Computed values

Ba2LaTaO6 [#25], at 8 GPa | WC | average volume per atom 15.9 Å^3/atom
TiZrVSi6 [#3] | DFT-PBEsol | E_f -0.58 eV/atom
Tl2As2TiS6 [P-3] | PET-MAD-S 1.6 (machine-learned potential) | elastic stiffness c44 9.77 GPa | Poisson's ratio (Voigt–Reuss–Hill average) 0.287 | longitudinal sound speed in the polycrystalline material 3.273 km/s | shear sound speed (polycrystalline) 1.788 km/s | Debye characteristic temperature from elastic data 203.5 K
ordered Ge0.875Si0.125 [#12], +1% (001) biaxial strain | GFN1-xTB (tight binding) (remark: doubtful: the gap is so narrow that the bands may be crossed or inverted) | computed smallest valence-to-conduction band gap at the same k-point 0.026 eV
Hf2ZrTi2N5 [#44], -1.6% (100) biaxial strain | DFT-PBE | DOS near EF (about ±0.2 eV) 0.385 states/eV per atom | ΔE vs. the undeformed cell 10.06 meV per atom | mean in-plane stress σ∥ (positive = tensile) -9.255 GPa
lutetium orthotantalate (LuTaO4) [#115] | DFT-HSE06 | computed smallest valence-to-conduction band gap at the same k-point 4.241 eV
hafnium(IV) silicate (HfSiO4) [#4], -3% (001) biaxial strain | B3LYP+D3(BJ) | computed smallest valence-to-conduction band gap at the same k-point 6.612 eV
TaWS3Se, 2D form | DFT-PBEsol | DOS near EF (about ±0.2 eV) 0.491 states/eV per atom